First-principles data

We ran r²SCAN on the thallium cadmium indium fluoride Tl2CdIn3F12 in R-3m, no. 166 and found that its computed band gap is 0.0 eV.
We ran HSE on the francium praseodymium selenide FrPrSe4 in P4/nbm, no. 125 (remark: 4f levels left out) and found that its computed band gap is 1.4 eV.